At the r2SCAN ΔSCF level, a substitutional vanadium impurity at the Sn site in tetragonal rutile SnO2 (charge +1, atom: Sn with 6 O at 2.03 to 2.15 Å, 3.2 Å from the defect) (remark: such values missed their lab check, which had only other elements) shows a Sn 3d core-level binding energy shift from the defect-free crystal of 0.52 eV, an initial-state Sn 3d binding-energy shift with respect to the pristine crystal of 0.62 eV and a final-state contribution to the Sn 3d core-level shift relative to the perfect crystal of -0.10 eV.

According to PBEsol ΔSCF on r2SCAN geometries, the H–Sn complex (H_i–Sn_Hf) in monoclinic HfO2 (P21/c) (charge -1, atom: Sn with 7 O at 2.01 to 2.40 Å, part of the defect) (remark: such values missed their lab check, which had only other elements) has a Sn 3d BE shift referenced to the tin-on-hafnium defect with charge 0 of -0.37 eV.

At the r2SCAN ΔSCF level, Sn on Si's site next to interstitial Na in diamond cubic Si (Fd-3m) (charge +1, atom: Sn with 4 Si at 2.52 to 2.62 Å and 1 Na at 2.83 Å, part of the defect) (remark: such values missed their lab check, which had only other elements; one k-point can split like atoms by about 0.3 eV) shows a Sn 3d BE shift referenced to the tin-on-silicon defect with charge 0 of 0.39 eV, a Sn 3d initial-state CLS vs. Sn_Si (q = 0) of 0.41 eV and a final-state contribution to the Sn 3d core-level shift relative to Sn on the Si site in charge state 0 of -0.02 eV.